## Ni2CoSi6 (Immm, orthorhombic), neutral Co_i center, 36-atom supercell
PBEsol results
electronic DOS in a window of about ±0.4 eV centered on the Fermi energy: 0.205 states/eV per atom

## MgF2 (Pa-3, cubic), (0 0 1) slab, 10.0 Å slab
PBEsol results
remark: doubtful: it includes the strain energy of another functional's geometry
surface energy per unit area: 0.8 J/m2

## SnGe2 (C2/m), (100) surface, 12.6 Å film, hydrogen-capped
PBEsol results
surface formation energy with respect to the bulk and H2 molecules: 0.458 J/m2

## ordered W0.75Mo0.25S0.25Se1.75 (P3m1, trigonal), Bi_W center (site 3 of 3), on 1 of 9 sublattice sites
PBE+D3(BJ) results
a-axis length: 3.326 Å
cell parameter along the c axis: 25.27 Å
⟨d_NN⟩ (dopant site, 6-fold coordination): 2.803 Å
atomic volume change ΔΩ/Ω_0: 3.404 %

## ordered Ta0.5Nb0.5Co2 (F-43m, cubic), Zn_Co center, on 1 of 16 sublattice sites
PBE results
electronic DOS in a window of about ±0.4 eV centered on the Fermi energy: 1.466 states/eV per atom
total spin magnetic moment of the cell: 0.010 μB
largest local magnetic moment (spin contribution): 0.003 μB
spin polarisation near the Fermi level: -0.75 %

## NbSiC2 (P6_3mc, hexagonal), (10-10) slab, 8.2 Å slab
r²SCAN results
surface energy per unit area: 1.6 J/m2

## ordered Hf0.5Zr0.5SiO4 (I-4m2, tetragonal), Bi_Si center (site 2 of 2), on 1 of 6 sublattice sites
HSE06@PBE results
computed largest E_g near the Fermi energy: 3.176 eV
computed occupied-unoccupied gap: 1.653 eV
total spin magnetic moment of the cell: 1 μB
largest local magnetic moment (spin contribution): 0.187 μB

## MgIn2HfO6 (P-3m1)
HSE06@PBE results
computed band gap: 3.0 eV

## SiSbAsO7 (P6_3, hexagonal)
SevenNet-0 (machine-learned potential) results
bulk modulus B: 58 GPa

## GaIn4NAs4 (Imm2, orthorhombic)
PBEsol results
V/N: 24 A^3/atom

## Hf2Te3S3 (Pm), sheet, 1 layer
PBE+D3(BJ) results
electronic DOS in a window of about ±0.2 eV centered on the Fermi energy: 0.194 states/eV per atom

## ordered MgSn0.5Si0.5N2 (I-4, tetragonal), (1 0 0) slab, 11.8 Å slab
HSE06 results
IP: 5.7 eV